Within HSE06 ΔSCF on r2SCAN geometries, an O atom (of a hydroxyl; neighbours Ga at 1.89 Å (which has 4 O), Zn at 2.17 Å (5 O), In at 2.19 Å (5 O); H at 1.012 Å; 1.01 Å from the defect) at interstitial H (charge +1; as a hydroxyl; nearest metals Ga at 2.5 Å, In at 2.6 Å, In at 2.6 Å, Zn at 2.8 Å and In at 2.9 Å) in amorphous indium gallium zinc oxide with an atomic ratio of In:Ga:Zn = 2:1:1 (remark: a learned potential made the glass; without the cell's charged background, about 0.2 eV higher per unit of positive charge) is found to have a core-level O 1s binding-energy shift (relative to its element's mean in the defect-free film) of 1.57 eV.
A random atom in amorphous Ga-Zn-O with Ga:Zn = 1:2 (defect-free) was studied in r2SCAN ΔSCF (remark: not checked against measurements; a learned potential made the glass), where its core-level O 1s binding-energy shift (relative to its element's mean in the defect-free film, highest of 16 sites) equals 0.54 eV, its scatter (1σ) of the core-level O 1s binding-energy shift (over 16 sites) equals 0.37 eV, its core-level O 1s binding-energy shift (relative to its element's mean in the defect-free film, mean over the 3 sites where it's bonded to 2 Ga and 2 Zn) equals 0.22 eV, its core-level O 1s binding-energy shift (relative to its element's mean in the defect-free film, mean over the 4 sites where it's bonded to 1 Ga and 2 Zn) equals -0.46 eV, its core-level O 1s binding-energy shift (relative to its element's mean in the defect-free film, mean over the 5 sites where it's bonded to 1 Ga and 3 Zn) equals 0.32 eV and its core-level Zn 2p binding-energy shift (relative to its element's mean in the defect-free film, mean over 4 sites) equals 0.12 eV.
Within HSE06 ΔSCF on r2SCAN geometries, an O atom (neighbours Ga at 1.81 Å (which has 4 O), Ga at 1.84 Å (4 O), Zn at 1.92 Å (4 O)) in a-InGaZnO₄ (cooling rate 3 K/ps) (quenched structure 4, no defects) (remark: not checked against measurements; a learned potential made the glass) is found to have a core-level O 1s binding-energy shift (relative to its element's mean in the defect-free film) of 0.12 eV.
An O atom (in C3H9HfO3; bonded to C and Hf; accepting an H bond from O; one of 2 alike) of reacted Hf(OMe)4 (split into C3H9HfO3 (on O and Si) and CH3O (on Si)) on dehydrated a-SiO₂ surface carrying free OH groups (1.4 per nm²) alongside strained, exposed Si atoms (coverage = 0.69/nm2) was studied in r2SCAN ΔSCF on r2SCAN+rVV10 geometries (remark: not checked against measurements; one small patch, and a learned potential made the glass; the surface is metastable, as it has a lower form; other products may be lower), where its core-level O 1s binding-energy shift (relative to O bonded to C and Hf in gaseous Hf(OMe)4) equals -0.32 eV, its initial-state part of the O 1s shift (relative to O bonded to C and Hf in gaseous Hf(OMe)4) equals 0.48 eV and its final-state (screening) part of the O 1s shift (relative to O bonded to C and Hf in gaseous Hf(OMe)4) equals -0.80 eV.
Within r2SCAN ΔSCF, an O atom (neighbours Zn at 1.90 Å (which has 4 O), In at 2.12 Å (5 O), Zn at 2.17 Å (5 O), In at 2.18 Å (6 O)) in amorphous In-Zn-O with In:Zn = 1:3 (quenched structure 3, no defects) (remark: not checked against measurements; a learned potential made the glass) is found to have a core-level O 1s binding-energy shift (relative to its element's mean in the defect-free film) of 0.22 eV.
The Mg_Hf–C_O pair in monoclinic HfO₂ (charge +2, on the O site with 3 Hf at 2.04 to 2.14 Å, atom: O with 1 C at 1.31 Å, 1 Mg at 2.23 Å and 2 Hf at 2.42 to 2.63 Å, 1.3 Å from the defect) was studied in PBEsol ΔSCF on r2SCAN geometries (remark: such values missed their lab check), where its core-level O 1s binding-energy shift (relative to the same site in the perfect crystal) equals 2.68 eV and its core-level O 1s binding-energy shift (relative to the mean over O's sites in the perfect crystal) equals 2.44 eV.
Within PBEsol ΔSCF on r2SCAN geometries, the Zr_Zn defect in B4 ZnO (charge +2, atom: O with 1 Zr at 1.99 Å and 3 Zn at 2.08 Å, 2.0 Å from the defect) (remark: such values missed their lab check) is found to have a core-level O 1s binding-energy shift (relative to the perfect crystal) of 1.41 eV.
An O atom (bonded to 2 Si at 1.64 Å with an angle of 142°; 4.1 Å from the defect's centre; 0.1 Å into the Si from the interface) at a Si dangling bond (backed by three Si) (charge +1; 1.0 Å into the Si from the interface) in a stack of HfSiO₄-covered Si(001) was studied in PBEsol ΔSCF on HSE06 geometries (remark: atoms' shifts narrowly missed their lab check; one small model of the interface), where its core-level O 1s binding-energy shift (relative to the same atom without the defect) equals 0.19 eV, its initial-state part of the O 1s shift (relative to the same atom without the defect) equals 0.33 eV and its final-state (screening) part of the O 1s shift (relative to the same atom without the defect) equals -0.14 eV.
An O atom (bonded to 1 Si at 1.53 Å; 0.0 Å from the defect's centre; 5.5 Å into the amorphous SiO2 from the interface) at an O dangling bond (backed by one Si) (charge -1; 5.5 Å into the amorphous SiO2 from the interface) in a stack of SiO2 on Si(001) under 1.5% biaxial tension was studied in PBEsol ΔSCF on HSE06 geometries (remark: atoms' shifts narrowly missed their lab check; one small model of the interface), where its core-level O 1s binding-energy shift (relative to the same atom without the defect) equals -4.85 eV, its initial-state part of the O 1s shift (relative to the same atom without the defect) equals -3.97 eV and its final-state (screening) part of the O 1s shift (relative to the same atom without the defect) equals -0.88 eV.
Within LAK ΔSCF on r2SCAN geometries, an O atom (bonded to 1 Ti at 1.77 Å and 1 Hf at 1.93 Å with an angle of 145°; 2.9 Å from the defect's centre; 1.8 Å into the monoclinic HfO2(010) from the electrode's outer plane) at Al on Hf's site (3.3 Å into the monoclinic HfO2(010) from the electrode's outer plane) in a stack of monoclinic HfO2(010) between TiN(001) electrodes with 3.7 more O per nm² (remark: atoms' shifts narrowly missed their lab check; one small model of the interface; the shift's zero is unsure by a few tenths of an eV) is found to have a core-level O 1s binding-energy shift (relative to the mean line 3 to 5.5 Å from the metal in the monoclinic HfO2(010) without the defect) of -1.19 eV.
An O atom (bonded to 3 Al at 1.76 to 1.95 Å; 5.8 Å into the amorphous Al2O3 from the interface) in a stack of Al₂O₃-covered, cation-terminated In₀.₅Ga₀.₅As(001) was studied in PBEsol ΔSCF on HSE06 geometries (remark: atoms' shifts narrowly missed their lab check; one small model of the interface; the alloy is an ordered stand-in), where its core-level O 1s binding-energy shift (relative to the mean line inside the amorphous Al2O3) equals -0.07 eV, its initial-state part of the O 1s shift (relative to the mean line inside the amorphous Al2O3) equals -0.05 eV and its final-state (screening) part of the O 1s shift (relative to the mean line inside the amorphous Al2O3) equals -0.02 eV.
An O atom (bonded to 1 Ga at 1.91 Å, 2 Zn at 2.02 to 2.27 Å and 1 In at 2.25 Å; 2.4 Å from the defect's centre; 5.1 Å into the amorphous InGaZnO4 from the interface) at an O vacancy (charge 0; 6.4 Å into the amorphous InGaZnO4 from the interface) in a stack of bilayer of a-Al₂O₃ on top of a-InGaZnO₄ was studied in r2SCAN ΔSCF on HSE06 geometries (remark: atoms' shifts narrowly missed their lab check; one small model of the interface), where its core-level O 1s binding-energy shift (relative to the mean line inside the amorphous InGaZnO4 without the defect) equals 0.22 eV.
An O atom (bonded to C, and to Si of the surface) of intact adsorbed acetic acid on p(2×2) asymmetric-dimer reconstruction of clean Si(100) (coverage = 0.85/nm2) was studied in HSE06 ΔSCF on r2SCAN+rVV10 geometries (remark: not checked against measurements), where its core-level O 1s binding-energy shift (relative to O bonded to C in gaseous AcOH) equals -2.16 eV.
Within HSE06 ΔSCF on r2SCAN+rVV10 geometries, an O atom (in C4H12HfO4; bonded to C and Hf; accepting an H bond from N) of reacted Hf(OMe)4 (turned into C4H12FHfO4 (with F from the slab, on Si)) on β-Si3N4(0001) with 6.0 F and 6.0 NH per nm² (coverage = 0.67/nm2) (remark: not checked against measurements; other products may be lower) is found to have a core-level O 1s binding-energy shift (relative to O bonded to C and Hf in gaseous Hf(OMe)4) of -0.36 eV.
An O atom (bonded to 3 Al at 1.81 to 1.83 Å; 2.4 Å from the defect's centre; 3.9 Å into the amorphous Al2O3 from the interface) at an O vacancy (charge 0; 5.2 Å into the amorphous Al2O3 from the interface) in a stack of amorphous ZrO2 on amorphous Al2O3 was studied in PBEsol ΔSCF on HSE06 geometries (remark: atoms' shifts narrowly missed their lab check; one small model of the interface; includes this model's interface dipole), where its core-level O 1s binding-energy shift (relative to the mean line inside the amorphous ZrO2 without the defect) equals 0.95 eV, its initial-state part of the O 1s shift (relative to the mean line inside the amorphous ZrO2 without the defect) equals -0.12 eV and its final-state (screening) part of the O 1s shift (relative to the mean line inside the amorphous ZrO2 without the defect) equals 1.07 eV.
An O atom (bonded to 1 Si at 1.67 Å and 2 In at 2.09 to 2.24 Å; 2.7 Å from the defect's centre; 0.3 Å into the amorphous SiO2 from the interface) at an O vacancy with added 2 F (charge 0; 1.3 Å into the amorphous InGaZnO4 from the interface) in a stack of bilayer of a-SiO₂ on top of a-InGaZnO₄ was studied in HSE06 ΔSCF (remark: atoms' shifts narrowly missed their lab check; one small model of the interface), where its core-level O 1s binding-energy shift (relative to the same atom without the defect) equals 0.41 eV.
Within r2SCAN ΔSCF, the Sn_La defect in hexagonal La₂O₃ (charge -1, atom: O with 1 Sn at 2.19 Å and 3 La at 2.39 Å, 2.2 Å from the defect) (remark: such values missed their lab check) is found to have a core-level O 1s binding-energy shift (relative to the same site in the perfect crystal) of 0.07 eV, a core-level O 1s binding-energy shift (relative to the mean over O's sites in the perfect crystal) of 0.20 eV, an initial-state part of the O 1s shift (relative to the same site in the perfect crystal) of 0.07 eV and a final-state (screening) part of the O 1s shift (relative to the same site in the perfect crystal) of 0.00 eV.
Within HSE06 ΔSCF on r2SCAN geometries, an O atom (of a hydroxyl; neighbours Zn at 1.89 Å (which has 4 O), Zn at 2.04 Å (5 O), In at 2.30 Å (6 O); H at 0.970 Å; 0.97 Å from the defect) at interstitial H (charge +1; as a hydroxyl; nearest metals Zn at 2.3 Å, Zn at 2.4 Å, Ga at 2.5 Å, In at 2.9 Å and In at 2.9 Å) in amorphous indium gallium zinc oxide with an atomic ratio of In:Ga:Zn = 2:1:3 (remark: a learned potential made the glass; without the cell's charged background, about 0.2 eV higher per unit of positive charge) is found to have a core-level O 1s binding-energy shift (relative to its element's mean in the defect-free film) of 1.53 eV.
The Oᵢ–Hᵢ pair in ZrHfO₄ (Pc, #7) (polar orthorhombic phase, Hf and Zr in alternate (001) planes, charge -3, atom: O with 3 Zr at 2.06 to 2.83 Å, 1 Hf at 2.08 Å and 5 O at 2.31 to 2.61 Å, part of the defect) was studied in PBEsol ΔSCF on r2SCAN geometries (remark: such values missed their lab check), where its core-level O 1s binding-energy shift (relative to the mean over O's sites in the perfect crystal) equals -1.06 eV.
An O atom (neighbours In at 2.18 Å (which has 5 O), In at 2.19 Å (5 O), In at 2.21 Å (5 O), In at 2.24 Å (6 O); 2.32 Å from the defect) at interstitial H (charge -1; as H on metal; nearest metals In at 1.7 Å, In at 2.0 Å, In at 3.0 Å, In at 3.1 Å and In at 3.1 Å) in In₂O₃ in the amorphous state was studied in r2SCAN ΔSCF (remark: not checked against measurements; a learned potential made the glass; usually not the lowest form at this charge; includes a lasting rearrangement of the glass; without the cell's charged background, about 0.2 eV higher per unit of positive charge), where its core-level O 1s binding-energy shift (relative to its element's mean in the defect-free film) equals -0.19 eV.
Within HSE06 ΔSCF, an O atom (bonded to 3 Hf at 2.16 to 2.23 Å; 1.5 Å into the amorphous HfO2 from the interface) in a stack of HfO₂-covered Ge(001) (remark: atoms' shifts narrowly missed their lab check; one small model of the interface) is found to have a core-level O 1s binding-energy shift (relative to the mean line inside the amorphous HfO2) of -0.79 eV.
An O atom (bonded to C) of intact adsorbed CO on clean Si-Co-Si trilayer-terminated CoSi₂(111) (coverage = 0.91/nm2) was studied in RPBE ΔSCF on r2SCAN+rVV10 geometries (remark: not checked against measurements), where its core-level O 1s binding-energy shift (relative to O bonded to C in gaseous CO, after adding the adsorbate-free surface's work function) equals -5.56 eV.
Within RPBE ΔSCF on r2SCAN+rVV10 geometries, an O atom (bonded to C; O-C 1.14 Å; one of 2 alike) of intact adsorbed Co(CO)3(NO) on clean NiSi(010) (Pnma setting, b the shortest axis) (coverage = 0.89/nm2) (remark: not checked against measurements; the thin slab distorts; the surface is metastable, as it has a lower form; partly dissociated, with a bond stretched by over 18%; a bond of the surface opens) is found to have a core-level O 1s binding-energy shift (relative to O bonded to C in gaseous Co(CO)3(NO), after adding the adsorbate-free surface's work function) of -2.66 eV.
An O atom (bonded to 4 Hf at 2.09 to 2.55 Å and 1 Ti at 2.42 Å; 2.4 Å into the amorphous HfO2 from the electrode's outer plane) in a stack of Ti₃AlC(001)–amorphous HfO₂–Ti₃AlC(001) junction was studied in LAK ΔSCF on r2SCAN geometries (remark: atoms' shifts narrowly missed their lab check; one small model of the interface; the stack's own moments are left out; the shift's zero is unsure by a few tenths of an eV), where its core-level O 1s binding-energy shift (relative to the mean line 3 to 5.5 Å from the metal in the amorphous HfO2) equals 0.71 eV.